PBEsol+D3(BJ) run on Na5Sb5P6H2 (Cm) finished: hole eff. mass (directional harmonic avg.) = 0.704 m_0
DFT-LDA run on WTeSe, freestanding sheet finished: mean nearest-neighbour (NN) spacing = 2.572 angstrom, distance between the outermost atomic planes = 3.466 angstrom, a = 3.351 angstrom, average nearest-neighbor distance at the 6-coordinate W site = 2.599 angstrom
PET-MAD-S 1.6+D3(BJ) (machine-learned potential) run on PbHgSe2 (P3m1) finished: volume per atom = 34.0 Å³/atom
DFT (PBEsol) run on Hf3Si3N8 (C2) (remark: doubtful) finished: hole eff. mass (directional harmonic avg.) = 1.415 m_0